At the DD-PBE0 on HSE06 geometries level, C at the O position paired with La at the Zr position in HfZrO4 [Pc, monoclinic] (polar orthorhombic phase, Hf and Zr in alternate (001) planes, charge 0, spin 1/2, on the O site with 1 Hf and 2 Zr at a mean 2.11 Å, about C1 symmetry, nucleus: Zr with 7 O at 2.00 to 2.45 Å and 1 C at 2.18 Å, 2.18 Å from the atom with the most spin) (remark: the isotropic part is numerically unsure by about 3 MHz; the isotropic part lacks core polarization) shows an isotropic ⁹¹Zr HFCC of -8.38 MHz.
At the HSE06 level, Nb at the Zr position paired with Sc at the Zr position in baddeleyite (ZrO2) (charge +1, spin 1/2, about C1 symmetry, nucleus: Zr with 7 O at 2.04 to 2.27 Å, 2.18 Å from the atom with the most spin) (remark: a lower, rearranged state exists; the isotropic part is numerically unsure by about 3 MHz; the isotropic part lacks core polarization) shows an isotropic ⁹¹Zr HFCC of 10.6 MHz.